Q: What does r²SCAN give for BaTi3O6 [No. 123] (remark: doubtful: it includes the strain energy of another functional's geometry)?
A: The ΔEf is -3.0 eV per atom.

Q: What does PBEsol give for Hg2GeSe4 [No. 82]?
A: The ΔEf is -0.2 eV per atom.

Task: estimate the PET-MAD-S 1.6 (machine-learned potential) result for Ta3AlC2 [P63/mmc].
Answer: ΔEf -0.7 eV per atom

Task: estimate the MACE-MPA-0+D3(BJ) (machine-learned potential) result for In3GaAlN5 [R3m].
Answer: ΔEf -0.4 eV per atom

Task: estimate the PBE result for BiIn2GaO6 [R3].
Answer: ΔEf -1.4 eV per atom

Task: estimate the PET-OMat-S (machine-learned potential) result for MnFePdNi [No. 99].
Answer: ΔEf -0.1 eV per atom

Task: estimate the rev-vdW-DF2 result for Mn2PBr [No. 160].
Answer: ΔEf -0.1 eV per atom

Q: What does SCAN give for TaNbN2 [Pmm2]?
A: The ΔEf is -1.3 eV per atom.

Task: estimate the PBEsol result for Rb3CrH6 [I4/mmm].
Answer: ΔEf -0.1 eV per atom

Task: estimate the r²SCAN result for LaPd3N2I2 [No. 9].
Answer: ΔEf -0.3 eV per atom

Q: What does PBE give for Mn3Ni4Ge4 [No. 71]?
A: The ΔEf is -0.2 eV per atom.

Task: estimate the PBEsol result for Hf3W2Si3 [P63/mcm].
Answer: ΔEf -0.7 eV per atom

Task: estimate the PBE result for Hg2PbS2Se [No. 119].
Answer: ΔEf -0.2 eV per atom

Q: What does PET-OMat-S (machine-learned potential) give for Hf4CN2 [No. 119]?
A: The ΔEf is -1.4 eV per atom.

Q: What does r²SCAN give for W3Mn [No. 166] (remark: doubtful: it includes the strain energy of another functional's geometry)?
A: The ΔEf is 0.2 eV per atom.

Q: What does PBE give for HfTiSn2S8 [No. 12]?
A: The ΔEf is -0.8 eV per atom.